DFT results

r2SCAN+rVV10 predicts that Sn4As3Se (Cmmm) has a ħω_p (intraband, unscreened) of 6.72 eV, a smallest principal Drude plasma energy ħω_p of 6.62 eV, a lowest plasmon energy ħω_pl of 15.99 eV, a solar absorptance of an opaque sample of 29 %, a VLT (10 nm film) of 10 % and a hyperbolic window width of 0.00 eV.

HSE06 gives Ba3EuTa2O9 (P-3m1) a calculated smallest direct gap of 0.83 eV.

r2SCAN predicts that LaPS4 (P21/m) has an E_g (r2SCAN, no SOC) of 1.75 eV.

r2SCAN predicts that La4IrCu (P21/m) has an Im ε_inter at ħω = 3 eV of 10 and an Im ε_inter at ħω = 5 eV of 7.2.